C$_2$MgN$_4$Zn [I2$_1$2$_1$2$_1$, no. 24] was studied in HSE06, where its cell volume per atom equals 13.8 Å³/atom.

Within HSE06, FeK$_2$O$_4$Tl [I$\bar{4}$, no. 82] (remark: not the ground state) is found to have a calculated max. energy gap near E$_F$ of 2.026 eV, a calculated gap between the highest occupied and lowest unoccupied levels of 2.026 eV and a maximum atom-resolved spin moment of 4.078 μ_B.

Within TM, a neutral Au-on-Pt antisite in AuPt$_2$Sc$_3$ [P4/mmm, no. 123] (supercell of 24 atoms) is found to have a D(E) averaged from about 0.4 eV below to about 0.4 eV above E$_F$ of 0.672 states/eV per atom.

Within r2SCAN, a neutral Ge-on-Ti antisite in Ti4Ir7Ge6 [Im-3m] (34-atom cell) is found to have an average outward breathing displacement of the defect's nearest neighbours of 0.034 angstrom and a maximum host-atom displacement of 0.068 angstrom.

Within TM, the (001) surface of V [Fd-3m] (6.3 Å film) is found to have a D(E) averaged from about 0.2 eV below to about 0.2 eV above E$_F$ of 0.964 states/eV per atom.

CaGaGeRh$_3$ [P$\bar{6}$m2, no. 187] was studied in r2SCAN, where its D(E) averaged from about 0.4 eV below to about 0.4 eV above E$_F$ equals 0.460 states/eV per atom.

Within r2SCAN+D3(BJ), a sheet of ordered Hf$_{0.75}$Ti$_{0.25}$S$_2$ [R$\bar{3}$m, no. 166] (1 layer thick) is found to have an ionization potential (IP) of 6.57 eV.

Within MACE-MPA-0 (machine-learned potential), the (010) surface of Ba2Au6AgZn [C2/m] (13.8 Å film) (remark: doubtful) is found to have a surface energy per unit area of 0.50 J/m².

Within r2SCAN, Ir$_8$Pt [I4/mmm, no. 139] is found to have a D(E) averaged from about 0.2 eV below to about 0.2 eV above E$_F$ of 0.982 states/eV per atom.

AgPS$_4$Zn [I$\bar{4}$, no. 82] was studied in PET-OMat-S+D3(BJ) (machine-learned potential), where its C$_{44}$ equals 19.76 GPa, its Voigt-Reuss-Hill Poisson ratio ν$_{VRH}$ equals 0.341, its polycrystalline longitudinal sound velocity equals 3.971 km/s, its isotropic aggregate V$_S$ equals 1.950 km/s and its Debye temperature Θ$_D$ from the average sound velocity equals 234.6 K.

A (010) slab of Pd$_2$Si$_2$Zr [Cmc2$_1$, no. 36] (16.8 Å thick film) was studied in HSE12s, where its D(E) averaged from about 0.2 eV below to about 0.2 eV above E$_F$ equals 0.373 states/eV per atom.

A (001) slab of Al$_4$Ge$_2$NiSc$_2$ [I4/mmm, no. 139] (9.3 Å thick film) was studied in vdW-DF3-opt1 (remark: doubtful: it includes the strain energy of another functional's geometry), where its surface energy per unit area equals 1.22 J/m².